1. rutile-type silicon dioxide, nitrogen substituting for oxygen (NO), 25% N doping: PW91 total spin magnetic moment of the cell 0.973 μ_B, maximum site-projected spin moment 0.300 μ_B
2. VMoNi4(100) (C2/m, #12), thickness t = 6.3 Å: GGA-PBE E_surf 2.24 J/m2
3. AlB2-type MgB2 (P6/mmm), (11-20) surface, 9.1 Å film: LDA mean nearest-neighbour (NN) spacing 1.913 Å, distance between the top and bottom atomic planes of the slab 7.802 Å, minimum interatomic distance 1.565 Å
4. shandite-type Pd3Pb2S2, neutral lead-site vacancy (VPb) (8-fold site), calculated in a cell of 28 atoms: GGA-PBEsol average displacement of first-nearest-neighbor atoms away from the defect site 0.001 Å, maximum change in position of a host atom 0.043 Å